First-principles data

PbHf2C MAX phase | r2SCAN | formation energy: -0.72 eV per atom
Li2ZnSnTe4 (space group I-4), interstitial H | the study of a defect (r2SCAN+rVV10, against HSE06's band edges) | defect's formation energy in mid-gap, under the growth that favours it: 1.74 eV
HgCu2SiTe3S (space group Cm) | HSE06 with spin-orbit coupling where it matters, at 300 K | density-of-states mass of the holes in HSE06: 0.35 mₑ
HfO2(011) surface (space group Pbca) | r2SCAN | surface energy: 1.51 J/m²